| formula | space group | system | method | net moment [μB/atom] |
|---|---|---|---|---|
| Sn2NiF6(10-10) surface | No. 147 | 15.2 Å thick film | DFT-HSE06 | 0.22 |
| FeMnPtPd2Ni3 | No. 6 | - | r2SCAN+rVV10 | 1.28 |
| Fe2Co4InGa | No. 123 | - | DFT (LDA) | 1.25 |
| K2FeRuO6 | R-3m | - | DFT-r2SCAN | 0.43 |
| TaVSi | No. 189 | - | DFT-HSE06 | 0.44 |
| Fe4CoSi | No. 123 | - | DFT-HSE06 | 2.12 |
| MnCoPt6Pd2Ni2 | No. 6 | - | DFT-HSE06 | 0.93 |
| Rb4NiO4 | C2/m | (010) surface, 6.3 Å film | r2SCAN+rVV10 | 0.22 |
| PuCoC2(0 1 0) surface | No. 38 | 4.5 Å thick film | rVV10 | 1.24 |
| AmCl3 | P63/m | - | MVS | 1.50 |
| Co4Ga3Al | P4/mmm | (110) surface, 4.0 Å film | DFT-HSE06 | 0.83 |
| ZrNbMn2(1 1 0) surface | No. 123 | 4.3 Å thick film | DFT-PBEsol | 0.72 |